Simulation summary

DFT-HSE06 run on NbKS₃ [Amm2] finished: calculated band gap = 0.46 eV
rigid-ion Morse (force field) run on SnSi₂O₆ [C222], (001) in-plane biaxial strain of -1.2% finished: volume = 16.7 Å³/atom
DFT-HSE06 run on SnZrFr₈Te₈ [Amm2] finished: volume = 54.3 Å³/atom
DFT-r2SCAN run on Sc3In2N5 [Immm], -1.5% biaxial strain in the (100) plane finished: volume = 11.6 Å³/atom